Simulation summary

V_O near the SiO$_{2}$/Al$_{0.25}$Ga$_{0.75}$N interface on the polar faces of Al$_{0.25}$Ga$_{0.75}$N, 3.0 Å into the amorphous SiO2 from interface 1, the metal face, (0001), of Al0.25Ga0.75N against SiO2, total charge 0, reaction: Si-Si + a free H atom → Si• + H-Si, or a bridge of H by r²SCAN + harmonic transition-state theory (remark: one path at one site in one model; only H's modes are counted; no tunnelling; not checked against measurements) -> forward kinetic isotope effect, k$_{H}$/k$_{D}$, at 125 °C 1.3, forward kinetic isotope effect, k$_{H}$/k$_{D}$, at 400 °C 1.4, hydrogen-to-deuterium isotope effect on the backward reaction rate at 125 °C 4.0, hydrogen-to-deuterium isotope effect on the backward reaction rate at 400 °C 2.2
cubic GaAs in #216, Ga-site Au at the 30° As-core Shockley partial, Burgers vector 1/6⟨112⟩, line along ⟨110⟩, glide plane (111), core structure: glide set, with its core atoms paired along the line, one defect per 16.0 Å of line by HSE06 on r²SCAN geometries (remark: the same calculation in r2SCAN missed its lab check in Si) -> defect–dislocation binding energy for q = 0, positive for attraction 1.34 eV